Simulation summary

r2SCAN predicts that O at the Σ17 (530)[001] symmetric tilt grain boundary in bcc W (interstitial, 3.42 solute atoms per nm²) (remark: the solute changed the boundary's structure) has a nearest-neighbour O–W spacing (minimum) of 2.08 Å, a Bader-analysis charge state of the oxygen solute (negative = electrons gained) of -1.29 e and an expansion normal to the boundary relative to the clean boundary of 0.23 Å.